Calculated properties

| formula | symmetry | method | remark | ΔE_f [eV per atom] | experiment |
|---|---|---|---|---|---|
| WSnS₃Se | P3m1, no. 156 | LDA | doubtful: it includes the strain energy of another functional's geometry | -0.39 | - |
| ZrSi4C3Ge2 | P3m1 | r²SCAN+rVV10 | doubtful: it includes the strain energy of another functional's geometry | 0.06 | - |
| Zr₂PbBaO₆ | P4/mmm, no. 123 | PBEsol | - | -2.95 | - |
| NiRbGe₃O₈ | C2, no. 5 | PBE+U | - | -1.87 | - |
| VTi | Pm3̄m, no. 221 | PET-MAD-S 1.6 (machine-learned potential) | - | 0.14 | - |
| common salt | P6₃/mmc, no. 194 | optB88-vdW | doubtful: it includes the strain energy of another functional's geometry | -2.01 | NaCl (cubic, Fm-3m): formation enthalpy = -411.3 kJ/mol, or -2.131 eV/atom (298 K) |
| SiGe | Cm, no. 8 | PBEsol | - | 0.01 | - |
| CdAu₂Ca | Fm3̄m, no. 225 | PET-OMat-S (machine-learned potential) | - | -0.59 | - |
| Ti₂Pb₂P₃F₃ | Pmmm, no. 47 | LDA | - | -1.51 | - |
| Ga₂AlAg₃S₃Se₃ | Cm, no. 8 | rVV10 | - | -0.28 | - |
| SiNbO₄ | R3̄m, no. 166 | SCAN | doubtful: it includes the strain energy of another functional's geometry | -2.12 | - |
| Al₄SbAs₃ | P4̄3m, no. 215 | PET-MAD-S 1.6 (machine-learned potential) | - | -0.50 | - |
| PbSc₂CuO₆ | P6̄m2, no. 187 | PBE | - | -1.93 | - |
| Al₉Pt₂ | P2₁/c, no. 14 | PET-OMat-S (machine-learned potential) | - | -0.48 | - |
| CdS | P-6m2 | LDA | - | -0.39 | CdS (ZnS type): formation enthalpy = -162 kJ/mol |
| hafnium zirconate | R3̄m, no. 166 | PBEsol | - | -3.52 | - |
| SnCs₄PI₃ | P6̄m2, no. 187 | PBE | - | -1.06 | - |
| AlIn₄As₂Sb₃ | R3m, no. 160 | LDA | - | -0.14 | - |
| Sr2CrAlO5 | Ima2 | PBE+U | - | -3.07 | - |
| Be₂Cd₃S₅ | R3m, no. 160 | PBE+SOC | doubtful: it includes the strain energy of another functional's geometry | -0.64 | - |
| Re₂ZrO₈ | P3̄m1, no. 164 | LDA | - | -2.19 | - |
| TaW₅ | Cmmm, no. 65 | PBEsol | - | -0.04 | - |
| Ge₂BiSb₃S₈ | C222, no. 21 | PET-OMat-S (machine-learned potential) | - | -0.16 | - |
| ZrVN2 | P4/mmm | PBEsol | - | -1.41 | - |
| LaTaO4 | Cmc21 | r2SCAN | doubtful: it includes the strain energy of another functional's geometry | -3.56 | - |
| NiCu | Cmmm | SevenNet-0 (machine-learned potential) | - | 0.06 | - |
| Zr₂S₃Se | P3m1, no. 156 | PBE+D3(BJ) | - | -1.58 | - |
| InScY₆N₈ | C2/m, no. 12 | LDA | - | -1.90 | - |
| B2 AgLi | - | PBE | - | -0.22 | - |
| Ni₃IrGe₂Si₂ | Pm, no. 6 | PBE | - | -0.39 | - |
| Mo₂W₂Ge₃Si₅ | Pm, no. 6 | PBEsol | - | -0.36 | - |
| Hg₃S₂Se | P3m1, no. 156 | MACE-MPA-0 (machine-learned potential) | - | -0.16 | - |